DFT results

According to DFT-r2SCAN, trigonal BiAl₇Zr₂Ba₂ in P3̄m1, no. 164 has a magnetic moment of 0.00 Bohr magnetons per atom.
At the DFT-r2SCAN level, Pb4BiMg2Nb3O20 in Cm shows a magnetic moment of 0.00 Bohr magnetons per atom.
At the DFT-r2SCAN level, tetragonal AuCr₂B₂ in I4̄m2, no. 119 shows a magnetic moment of 0.00 Bohr magnetons per atom.
According to DFT-r2SCAN, Na₄Al₃Ge₃O₁₃H sodalite in R3c, no. 161 has a magnetic moment of 0.00 Bohr magnetons per atom.